First-principles data

r2SCAN predicts that rhombohedral ordered Ga0.375Al0.625As0.375Sb0.625 in #160 has an elastic constant C44 of 32.26 GPa, a Poisson's ratio (Hill average) of 0.251, a Vickers hardness (empirical estimate) of 5.421 GPa, a longitudinal speed of sound in a polycrystal of 4.865 km/s, a transverse speed of sound in a polycrystal of 2.805 km/s and an elastic Debye temperature of 309.9 K.
r2SCAN+D3(BJ) predicts that monoclinic MnO4 in #10 (opposite spins on successive (001) layers) has a density of states within about 0.4 eV of the Fermi level of 0.467 states/eV per atom and a largest spin moment on one atom of 2.366 μB.